DFT results

RbHS₃ (P2₁) was studied in r2SCAN+rVV10, where its total magnetic moment per atom equals 0.0 μB per atom.

Within DFT (r2SCAN), MnPt (P4/mmm) is found to have an E_f of -0.8 eV per atom.

ReSc₃B₇ (Cmcm) was studied in DFT (r2SCAN), where its ρ equals 5.81 g/cc, its energy above the convex hull of competing phases equals 19 meV per atom, its cohesive energy (E_coh) equals 6.50 eV per atom and its electronic DOS g(EF) equals 0.19 per eV per atom.

Within DFT (r2SCAN), Ni₄La₃Ge₄ (Immm) is found to have an e-ph-limited resistivity at room temperature, minimised over current direction of 69.02 μΩ-cm.

Within DFT (r2SCAN), a (001)-oriented surface of AlCd₂AgSe₄ (I4̄2m) is found to have a specific surface energy of 0.4 J/m2.

Within r2SCANh, Cu2CdSiTe3S (Cm) is found to have a total magnetic moment per atom of 0.0 μB per atom.

Al₄CO₄ (Cmc2₁) was studied in G0W0 from r2SCAN, before the exciton, where its calculated G0W0 band gap without excitonic effects equals 6.27 eV.

SnTi₂O₆ (P3̄1m) was studied in hybrid DFT (HSE06), where its largest eigenvalue of the κl tensor at room temperature (HSE06 + BTE) equals 7.89 W/mK.

Within DFT (r2SCAN), Ca₂P₂Se₆ (P2₁/c) is found to have an electron density-of-states effective mass of 2.43 m₀, a DOS effective mass md* for holes of 4.15 m₀, a minimum CB to CB+1 separation ΔE_min around the CBM of 0.00 eV, a smallest principal value of the conduction-band effective mass tensor of 0.77 m₀, a m*e along the heaviest axis of 4.93 m₀ and an energy separation between the CBM and the opposite-spin conduction band edge of 0.00 eV.

Within AMSET without the carriers' screening of phonons (r2SCAN's bands fitted to HSE06's, with spin-orbit coupling), BiSb3Te6 (R3m) is found to have an inverse hole lifetime due to polar phonons in the impurity-free crystal at 600 K of 53.4 per ps.

Within r2SCAN+rVV10, with independent particles, TiSe₂ (P6̄m2) is found to have an extinction coefficient κ of the film at a wavelength of 365 nm of 1.76 and a film refractive index at 365 nm of 3.97.

Within r2SCANh, CuK₂Sb (Cmcm) is found to have an E_f of -0.4 eV per atom.

Fe3Al2Si3O12 (Ia-3d) was studied in r2SCAN+U (remark: the magnetic order is undecided), where its total magnetic moment per atom equals 0.0 μB per atom.

Within hybrid DFT (HSE06), Y2TiO5 (Cmc21) is found to have a calculated bandgap energy of 5.1 eV.

A (331)-oriented surface of In₄Sb₃As (P4̄3m) was studied in r2SCAN+rVV10, where its specific surface energy equals 0.7 J/m2.

Sc2ZrN3 (P-3m1) (spin-orbit: if heavy) was studied in DFT (r2SCAN), where its ω_log (r2SCAN, with any SOC correction) equals 40.9 meV, its clean-limit λL (r2SCAN, SOC-corrected where applicable) equals 47 nm, its clean-limit coherence length equals 1407 nm and its product λ⟨ω²⟩ of EPC constant and mean square phonon frequency in r2SCAN, with any SOC correction equals 856 meV².